CH2CHCHCH2 on Hf/N-terminated HfN(100)
functional: rev-vdW-DF2
shortest C–Hf bond length between adsorbate and surface: 2.35 Å
longest intra-adsorbate C-C bond length: 1.48 Å